Simulation summary

compound  system  method  remark  result
ferroelectric Pca2_1 Hf0.5Zr0.5O2(001) film sandwiched between Mo(110) electrodes under short-circuit conditions  8 cation planes thick, ordered alloy, bcc Mo strained to fit the film, abrupt single-domain model, polarization counted from cubic fluorite, with Ta in place of all the outermost cations and 1/2 O added for each outermost cation at its top interface  RPBE on r2SCAN+rVV10 geometries  not checked against measurements  interface-averaged electron Schottky barrier in the up-polarized state minus that in the down-polarized state -0.29 eV; energy difference between polarization states (up minus down) -0.28 J/m²
short-circuited TiN(111)/Hf0.5Zr0.5O2(001)/TiN(111) capacitor with a polar Pca2_1 film and Ti-terminated electrodes  8 cation planes thick, ordered alloy, rock-salt TiN strained to fit the film, abrupt single-domain model, polarization counted from cubic fluorite, with 1/2 F added for each outermost cation at its top interface  r2SCAN+rVV10  not checked against measurements; sensitive to spin  interface-averaged electron Schottky barrier in the up-polarized state minus that in the down-polarized state 0.30 eV
a shorted capacitor of polar (Pca21) Hf0.5Zr0.5O2 (001) between W(110) electrodes  8 cation planes thick, ordered alloy, bcc W strained to fit the film, abrupt single-domain model, polarization counted from cubic fluorite, with 1/2 F added for each outermost cation at its top interface  RPBE on r2SCAN+rVV10 geometries  not checked against measurements  interface-averaged electron Schottky barrier in the up-polarized state minus that in the down-polarized state 0.15 eV; energy difference between polarization states (up minus down) -0.06 J/m²
a shorted capacitor of tetragonal (P4mm) PbTiO3 (001) between Pt(001) electrodes  17 cation planes thick, ending in TiO2, fcc Pt strained to fit the film, abrupt single-domain model, with Nb in place of all the outermost cations at its top interface  TASK on r2SCAN+rVV10 geometries  not checked against measurements  interface-averaged electron Schottky barrier in the up-polarized state minus that in the down-polarized state 0.42 eV
a shorted capacitor of polar (Pca21) Hf0.5Zr0.5O2 (111) between Ru(0001) electrodes  6 cation planes thick, ordered alloy, hcp Ru strained to fit the film, abrupt single-domain model, polarization counted from cubic fluorite, with 1/2 N added for each outermost cation at its top interface  LDA on r2SCAN+rVV10 geometries  not checked against measurements  interface-averaged electron Schottky barrier in the up-polarized state minus that in the down-polarized state -0.04 eV; energy difference between polarization states (up minus down) -0.48 J/m²